Hf3WN6 (space group Ia-3), (332) surface; DFT (r2SCAN); surface energy: 1.44 J/m2